Simulation summary

Ba2SeTe (P4/mmm), (110) surface, 10.1 Å film | HSE06 | electron affinity χ 2.2 eV